TiMo2ReS8 (space group #156), biaxial ε_∥ = +2%, (0001) plane | PBE+D3(BJ) | total magnetic moment per atom 0.05 μB per atom
Co6TiSiGe5 (space group P6mm), at 10 GPa | DFT-LDA | total magnetic moment per atom 0.00 μB per atom